| formula | symmetry | case | functional | result |
|---|---|---|---|---|
| Ba2SeTe | R-3m | - | TASK | computed smallest direct gap 3.252 eV |
| monoclinic RbK2NaBr4 | #10 | - | QSGW | computed smallest direct gap 7.708 eV |
| tetragonal Zr2N2O | #139 | - | MN15 | computed smallest direct gap 4.771 eV |
| rhombohedral HfS2 | #166 | under uniaxial strain of +1% in the [0001] direction, other dimensions fixed | vdW-DF-C09 | computed smallest direct gap 1.872 eV |
| zinc-blende BeS | F-43m | +2% uniaxial strain along [001], other dimensions held | rMGGAC | computed smallest direct gap 6.601 eV |
| NaBiHf2O6 | Imm2 | +2% uniaxial strain along [001] | HSE | computed smallest direct gap 4.773 eV; energy relative to the unstrained cell 2.508 meV/atom; uniaxial stress, positive in tension 3.089 GPa |
| orthorhombic Be4CdSSe4 | #44 | - | HSE | computed smallest direct gap 3.719 eV |
| monoclinic Mg2BrI3 | #6 | uniaxially strained by +1.5% along [010] | r2SCAN+D3(BJ) | computed smallest direct gap 4.220 eV |